Formula & Space group & experiment & Method & E_coh per atom [eV/atom] & D_calc [g/cc] \\
\hline
6H-SiC & P6_3mc, #186 & cohesive energy 6.34 eV per atom (6H), density 3210 kg/m³ (6H, 300 K) & DFT (r2SCAN) & 6.44 & 3.22 \\